| Crystal | Symmetry | Case | Method | Remark | Result |
|---|---|---|---|---|---|
| SrCuSi₃ | I4mm | V_Si× (4-fold site), 25-atom host supercell, chemical potentials taken from the elemental phases | r²SCAN+D3(BJ)-ATM | - | formation energy 0.86 eV |
| Ca₃RhGa₃Ge₂ | P6̄2m | (101̄0) surface, 17.8 Å thin film | r2SCAN | - | surface energy 0.97 J/m² |
| Co₄V₂SiGe₃ | Amm2 | - | PBEsol | doubtful: the cells may be in different spin or electronic states, so their differences needn't come from the stated change | net magnetic moment 0.02 μB per atom |
| Hf₂Au₈Zn | Immm | (010) surface, 9.8 Å thin film | PBEsol | - | density of states within about 0.2 eV of the Fermi level 0.417 states/eV per atom |
| TaSi2C3 | Cm | - | HSE06 | - | density of states within about 0.4 eV of the Fermi level 0.203 states/eV per atom |
| NbSe₂Cl₂ | P1̄ | nanosheet, 2L | BEEF-vdW | - | ionization potential 5.52 eV |
| Ca₂AgIn | Pmma | (100) surface, 10.5 Å thin film | MS1 | doubtful | density of states within about 0.2 eV of the Fermi level 0.682 states/eV per atom |
| CrWN₂ | R3m | (112̄0) surface, 7.1 Å thin film | vdW-DF-cx | not the ground state | net magnetic moment 0.73 μB per atom |
| ZnCuAl₄O₈ | F4̄3m | - | MACE-MPA-0 (machine-learned potential) | - | formation energy -2.60 eV per atom |
| Sr₂Ag₂In | C2/c | (100) surface, 5.1 Å thin film | r2SCAN | - | density of states within about 0.2 eV of the Fermi level 0.672 states/eV per atom |
| MgZr2Pd9 | P4/mmm | neutral Zr vacancy, 24-atom cell, from the pure elements | PBEsol | - | formation energy 5.47 eV |
| MgZrPtAg | F4̄3m | - | mBEEF | - | calculated band gap 0.00 eV |